Simulation summary

Ru$_2$ZrIn intermetallic (space group P4/mmm, tetragonal) | r²SCAN | calculated band gap: 0.00 eV